{"compound": "macedonite (TiPbO3)", "system": "+2% biaxial strain in the (110) plane, other dimensions held", "method": "TPSSh", "theoretical smallest direct gap [eV]": 3.694}
{"compound": "Pt3ZnY2", "space_group": "R-3m", "method": "MS1", "atomic volume [A^3/atom]": 18.1}
{"compound": "VCr3Se5S", "space_group": "P1", "method": "HISS", "theoretical energy gap [eV]": 0.84}
{"compound": "ordered AlAs0.4Sb0.6", "space_group": "R-3m", "system": "-2% biaxial strain in the (11-20) plane", "method": "PET-OMAD-S (machine-learned potential)", "remark": "without LO-TO splitting", "highest optical phonon frequency at Γ [cm⁻¹]": 286}
{"compound": "AuTlI2", "space_group": "C2/m", "system": "+0.5% uniaxial strain along [001]", "method": "SCAN+rVV10", "theoretical energy gap [eV]": 1.72}
{"compound": "Y4N3", "space_group": "Pm-3m", "method": "SCAN+rVV10", "density of states within about 0.2 eV of the Fermi energy [states/eV per atom]": 0.362}
{"compound": "Al3Si", "space_group": "Pm-3m", "system": "on the lattice of Al3Ge", "method": "HSE06", "remark": "doubtful", "density of states within about 0.2 eV of the Fermi energy [states/eV per atom]": 0.341, "mean carrier speed at the Fermi energy [10⁵ m/s]": 12.56}
{"compound": "HfAgKF6", "space_group": "P312", "method": "r²SCAN", "CBM effective mass [m0]": 0.70}
{"compound": "AlBNP", "space_group": "P3m1", "system": "-0.75% biaxial strain in the (0001) plane", "method": "vdW-DF3-opt2", "elastic strain energy [meV/atom]": 1.823, "avg. in-plane stress (+ = tension) [GPa]": -3.343}
{"compound": "HfSc2S4", "space_group": "Cmmm", "method": "vdW-DF2", "minimum optical phonon frequency ω_min at the Γ point (imaginary modes negative) [cm⁻¹]": 92.46}
{"compound": "GaNaSiO4", "space_group": "I-4", "method": "PBEsol", "remark": "doubtful", "m_h* (harmonic average over directions) [m0]": 2.971}
{"compound": "CuCo5", "space_group": "P-62m", "method": "EAM (force field)", "remark": "without LO-TO splitting", "highest optical phonon frequency at Γ [cm⁻¹]": 314}
{"compound": "Zn2HgPbS4", "space_group": "R3m", "method": "PBEsol", "remark": "without LO-TO splitting", "highest optical phonon frequency at Γ [cm⁻¹]": 323}
{"compound": "Pd2VHf2", "space_group": "I4/mmm", "method": "HSE06", "net spin moment [μB per atom]": 0.61}
{"compound": "antiperovskite InLa3O", "method": "PBEsol", "density of states within about 0.2 eV of the Fermi energy [states/eV per atom]": 0.620, "arithmetic mean of the Voigt and Reuss shear moduli [GPa]": 40.10, "Young's modulus (Voigt–Reuss–Hill average) [GPa]": 101.7, "stiffness matrix element C11 [GPa]": 134.4, "stiffness matrix element C12 [GPa]": 42.35, "stiffness matrix element C44 [GPa]": 36.58}
{"compound": "Zn3Ta", "space_group": "P-6m2", "method": "r²SCAN", "crystallographic density D_x [g/cm^3]": 10.12, "average nearest-neighbour interatomic distance [Å]": 2.713, "a [Å]": 2.840, "unit-cell edge length c [Å]": 8.853, "⟨d_NN⟩ (Zn site, 12-fold coordination) [Å]": 2.784}
{"compound": "AlIrMo3Nb3", "space_group": "R3", "method": "BEEF-vdW", "remark": "doubtful: the average over energy may be far from the value at the Fermi level itself, and can even change the other way", "density of states within about 0.2 eV of the Fermi energy [states/eV per atom]": 1.202}
{"compound": "Mg2Zn2S3Te", "space_group": "Cmmm", "system": "on the lattice of Mg2Cd2S3Te", "method": "HSE06", "remark": "without LO-TO splitting", "highest optical phonon frequency at Γ [cm⁻¹]": 261}
{"compound": "Pb3Si3Ge2", "space_group": "Pmm2", "method": "PBEsol", "atomic volume [A^3/atom]": 27.5}
{"compound": "Al2ZnPtSr", "space_group": "I4mm", "method": "r2SCAN+D3(BJ)-ATM", "E_f [eV atom⁻¹]": -0.69}
{"compound": "Al2B4N5As", "space_group": "R3", "method": "r²SCAN", "atomic volume [A^3/atom]": 9.1}
{"compound": "SnSe", "space_group": "Fmm2", "system": "at 2 GPa", "method": "rVV10", "remark": "without LO-TO splitting", "highest optical phonon frequency at Γ [cm⁻¹]": 158}
{"compound": "CdCN2", "space_group": "I-42d", "system": "-1.5% biaxial strain in the (100) plane", "method": "HSE06", "theoretical energy gap [eV]": 3.80}
{"compound": "HfSi", "space_group": "Cmcm", "method": "vdW-DF3-opt2", "density of states within about 0.2 eV of the Fermi energy [states/eV per atom]": 0.259}